First-principles data

crystal	space group	functional	volume per atom [Å^3/atom]
Dy2Ni2Sn	#127	r2SCAN meta-GGA	19
Na2Mo2O7	Cmce	r2SCAN meta-GGA	14
FrGd2F7	Cmmm	r2SCAN meta-GGA	19
TiWSi	Pnma	r2SCAN meta-GGA	15
BiInSr	#62	r2SCAN+rVV10	35
Co2HfMn	#225	r2SCAN meta-GGA	14
Co3Ir12Mn	#123	r2SCAN meta-GGA	14
Mg2CoH4	Cmcm	r2SCAN meta-GGA	9
CsF4Ga	#123	r2SCAN meta-GGA	16
AgAuIn2Se4	#121	r2SCAN+rVV10	27
Cs2MnSe4Sn	#70	r2SCAN+rVV10	35
Pt4Rh5	#139	r2SCAN meta-GGA	14
Ac3Cs3O8Pu	#166	r2SCAN meta-GGA	23
Ra2CmOsO6	#225	r2SCAN meta-GGA	16
CaCuO4Pt	#15	r2SCAN meta-GGA	12
TlAcSnCl6	P42nm	r2SCAN+rVV10	35
CrFeB	P-62m	r2SCAN meta-GGA	9
RuSi2Y5	#55	r2SCAN meta-GGA	25
Au9Sn2Sr	#166	r2SCAN meta-GGA	21
AsPSc4Se2	#10	r2SCAN meta-GGA	20
CF3InO3S	#2	r2SCAN+rVV10	16
GaRh4Sc2Sn	#166	r2SCAN meta-GGA	16
Ag3Sc3Te8Zr	#166	r2SCAN+rVV10	28
Al2La6Sn	#71	r2SCAN meta-GGA	33